Calculated properties

Compound, Space group, Case, Functional, Remark, Enthalpy relative to the Pnma phase [meV/atom]
hydrogen chloride, "Fm3̄m, No. 225", at 1.5 GPa, RPA@r2SCAN, -, 1327
PdSi, Pm-3m, at 3 GPa, HSE12, doubtful: it includes the strain energy of another functional's geometry, 295.7